First-principles data

PBEsol+D3 run on In2Al3AsSb4 (space group Cm), neutral Sb-on-Al antisite (site 1 of 3), 30-atom cell (remark: doubtful) finished: total spin magnetic moment of the cell = 0.179 μ_B, largest on-site spin moment = 0.031 μ_B
r2SCAN run on InAlS3 (space group R3c), Sn substitutional on In (SnIn), substitution level 1/6 (remark: doubtful) finished: total spin magnetic moment of the cell = 0.249 μ_B, largest on-site spin moment = 0.062 μ_B
LDA run on Si2CO6 (space group C2), B substituting for C, 1 in 4 (remark: doubtful) finished: total spin magnetic moment of the cell = 0.930 μ_B
PBE run on NaI (space group I4/mmm), Hg substituting for Na, under -1.2% of biaxial strain in the (001) plane, 1 in 16 finished: total spin magnetic moment of the cell = 0.926 μ_B, largest on-site spin moment = 0.272 μ_B
LDA run on HfCl4 (space group P-1), S substitutional on Cl (SCl) (2-fold site), substitution level 1/24 finished: total spin magnetic moment of the cell = 1 μ_B, largest on-site spin moment = 0.699 μ_B
PBE run on TiO2 (space group P3121), neutral H interstitial, 27-atom cell finished: total spin magnetic moment of the cell = 0.926 μ_B, largest on-site spin moment = 0.155 μ_B
LDA run on AlAs, neutral vacancy on the Al sublattice (VAl), simulation box of 54 atoms (remark: doubtful: the moment doesn't fit the electron count, so bands are partly filled on this k-mesh) finished: total spin magnetic moment of the cell = 1.248 μ_B, largest on-site spin moment = 0.105 μ_B
r2SCAN run on CdZn5O6 (space group P3m1), Ni substituting for Zn (site 1 of 5), 1 in 15 (remark: doubtful: the moment doesn't fit the electron count, so bands are partly filled on this k-mesh) finished: total spin magnetic moment of the cell = 2.32 μ_B, largest on-site spin moment = 1.681 μ_B
PBEsol run on TiSiO4 (space group F-43m), Bi substituting for Si, 1 in 4 finished: total spin magnetic moment of the cell = 0.999 μ_B, largest on-site spin moment = 0.161 μ_B
PBEsol run on Ba4Nb2O9 (space group P6_3/m), La substitutional on Ba (LaBa) (site 3 of 3), substitution level 1/8 (remark: doubtful) finished: total spin magnetic moment of the cell = 0.255 μ_B, largest on-site spin moment = 0.031 μ_B
PBE run on InGa3Se4, Hg substituting for In in a sheet, 1 in 4 (remark: doubtful) finished: total spin magnetic moment of the cell = 0.500 μ_B, largest on-site spin moment = 0.034 μ_B
r2SCAN run on Sn2Si3GeN8 (space group Pm), Sb substitutional on Sn (SbSn) (site 1 of 2), substitution level 1/4 finished: total spin magnetic moment of the cell = 1 μ_B, largest on-site spin moment = 0.226 μ_B
r2SCAN run on ferroelectric LiNbO3, neutral vacancy on the Li sublattice (VLi), simulation box of 40 atoms finished: total spin magnetic moment of the cell = 1 μ_B, largest on-site spin moment = 0.125 μ_B
LDA (VWN) run on MnBi2Te4, Sn substitutional on Bi (SnBi) in a sheet, doped with 25% tin finished: total spin magnetic moment of the cell = 9.078 μ_B, largest on-site spin moment = 4.225 μ_B
rev-vdW-DF2 run on WMo3STe7 (space group P3m1), neutral vacancy on the Mo sublattice (VMo) (site 3 of 3), simulation box of 36 atoms finished: total spin magnetic moment of the cell = 0.004 μ_B, largest on-site spin moment = 0.003 μ_B
RPBE run on InAlO3 (space group R32), neutral vacancy on the In sublattice (VIn), simulation box of 40 atoms finished: total spin magnetic moment of the cell = 3 μ_B, largest on-site spin moment = 0.491 μ_B
HSEsol run on SnPtS2Se2 (space group P3m1), Sb substitutional on S (SbS) (site 2 of 2), substitution level 1/8 (remark: doubtful) finished: total spin magnetic moment of the cell = 0.500 μ_B, largest on-site spin moment = 0.056 μ_B
HSE06 run on Cs3P2Cl9 (space group P-3m1), neutral vacancy on the P sublattice (VP), simulation box of 28 atoms (remark: doubtful) finished: total spin magnetic moment of the cell = 1 μ_B
PBEsol run on VO2 (space group Pnma), neutral F interstitial defect (F_i), simulation box of 24 atoms finished: total spin magnetic moment of the cell = 6.999 μ_B, largest on-site spin moment = 1.099 μ_B
SCAN run on Y2Ge2O7 (space group C2/m), Ti substituting for Y, 1 in 6 finished: total spin magnetic moment of the cell = 1 μ_B, largest on-site spin moment = 0.880 μ_B
PBEsol run on ZrTiO4 (space group I4_1/a), neutral H interstitial defect (H_i), simulation box of 24 atoms finished: total spin magnetic moment of the cell = 1 μ_B, largest on-site spin moment = 0.355 μ_B
RPBE run on zinc-blende CdSe (space group F-43m), Ag substitutional on Cd (AgCd), substitution level 1/16 (remark: doubtful) finished: total spin magnetic moment of the cell = 0.000 μ_B, largest on-site spin moment = 0.000 μ_B
r2SCAN run on rutile ZnF2 (space group P4_2/mnm), Au substitutional on Zn (AuZn), substitution level 1/8 finished: total spin magnetic moment of the cell = 1 μ_B, largest on-site spin moment = 0.669 μ_B
PBE run on SnSi5C6 (space group P3m1), Bi substitutional on Si (BiSi) (site 2 of 5), substitution level 1/20 (remark: doubtful) finished: total spin magnetic moment of the cell = 0.250 μ_B, largest on-site spin moment = 0.014 μ_B
AM05 run on Mg8S7Se (space group P3m1), neutral vacancy on the Mg sublattice (VMg) (site 4 of 8), simulation box of 48 atoms finished: total spin magnetic moment of the cell = 1.999 μ_B, largest on-site spin moment = 0.441 μ_B
LDA run on Ga2SeS (space group P3m1), I substituting for Se (site 1 of 2), 1 in 8 (remark: doubtful: the moment doesn't fit the electron count, so bands are partly filled on this k-mesh) finished: total spin magnetic moment of the cell = 0.587 μ_B, largest on-site spin moment = 0.040 μ_B
PBE+D3 run on Al4Se3S (space group P3m1), neutral Cu interstitial, 32-atom cell (remark: doubtful) finished: total spin magnetic moment of the cell = 0.333 μ_B, largest on-site spin moment = 0.039 μ_B
PBE run on buetschliite (K2CaC2O6), Sr substitutional on K (SrK), substitution level 1/8 finished: total spin magnetic moment of the cell = 1 μ_B, largest on-site spin moment = 0.033 μ_B
PBE run on Al2H3P3O9 (space group P6_3/m), F substitutional on O (FO) (2-fold site), substitution level 1/18 finished: total spin magnetic moment of the cell = 1 μ_B, largest on-site spin moment = 0.105 μ_B
PBE run on Hf3ZrO8 (space group Pmm2), N substituting for O (site 6 of 6), 1 in 16 finished: total spin magnetic moment of the cell = 1 μ_B, largest on-site spin moment = 0.432 μ_B
optB88-vdW run on Ga5Al2Sb7 (space group Imm2), neutral vacancy on the Al sublattice (VAl), simulation box of 28 atoms (remark: doubtful) finished: total spin magnetic moment of the cell = 0.001 μ_B, largest on-site spin moment = 0.000 μ_B
rev-vdW-DF2 run on WMoSe2Te2 (space group P-6m2), neutral vacancy on the W sublattice (VW), simulation box of 24 atoms (remark: doubtful: the moment doesn't fit the electron count, so bands are partly filled on this k-mesh) finished: total spin magnetic moment of the cell = 1.009 μ_B, largest on-site spin moment = 0.182 μ_B